According to WC, Zr4CN3 (Cmmm) has a calculated band gap of 0.00 eV. At the HSE06@PBE level, a ZnMgO2(11-20) slab (P3m1) (t_film = 9.9 Å) shows a calculated band gap of 3.75 eV. When Mg0.5Zn0.5O (alloy) is measured, the band gap is 4.5 eV (film). At the HSE level, ZnSnSe2 (R3m) (remark: doubtful: the step to a band edge, which was taken from another method's bands, may not hold here) shows a calculated lowest direct band-gap energy E_dir of 0.841 eV. At the SevenNet-0 (machine-learned potential) level, a Sn-for-Ge substitution (Sn_Ge) in Si7Ge (P-43m) (1 out of 4) shows a ΔE_sub of 0.44 eV. According to SevenNet-0 (machine-learned potential), a 2D slab of Al6TeSe3S2 has an average two-dimensional elastic modulus E2D of 52.60 N/m. At the MACE-MPA-0 (machine-learned potential) level, a N-for-C substitution (N_C) in Al2Ti4BC (P-3m1) (1 out of 4) shows a ΔE_sub of -1.79 eV. According to HSE, a 2D slab of CoZnBr4 has a highest spin moment of any atom of 2.632 μ_B. At the GGA-PBEsol level, an Al2CuNi(110) slab (P4/mmm) (t_film = 6.2 Å) (remark: doubtful: it includes the strain energy of another functional's geometry) shows a specific surface energy of 1.54 J/m². According to LDA (VWN), SnTiSSe3 (Pm) has an average DOS within approximately ±0.2 eV of the Fermi level of 0.300 states/eV per atom. At the GGA-PBE level, a neutral vacant Ag site (Vac_Ag) (site 1 of 7) in Ag7Au (Pmm2) (supercell size: 32 atoms) shows an average DOS within approximately ±0.4 eV of the Fermi level of 0.262 states/eV per atom. At the GGA-PBE level, a neutral O interstitial in ScInSiGeO7 (P1) (33-atom cell) shows a calculated widest DOS gap near the Fermi level EF of 2.640 eV and a calculated energy separation between the highest filled and lowest empty states of 2.640 eV. At the GGA-PBEsol level, AlIn2GaAs3P (Cm) shows an atomic volume of 24.7 Å3/atom.